First-principles data

Formula	Symmetry	Case	Method	Remark	Result
LiNi2Si2	No. 139	(101) surface plane, no spin	PBEsol	-	work function Φ 4.01 eV
π-dysprosium borate	-	-	HSE06	4f levels left out	theoretical direct band gap 7.27 eV
NaBaBP2	Fmmm	-	r2SCAN	-	average volume per atom 26.1 Å^3/atom
NbSiP	No. 129	-	r2SCAN	-	ΔEf -0.72 eV per atom